Computed values

amorphous AlN with one added Sr atom, charge state q = 0, lowest-energy site per supercell, averaged over supercells / r2SCAN (remark: this method missed its lab check; a learned potential made the glass) / distance from Sr to its nearest atom: 2.38 Å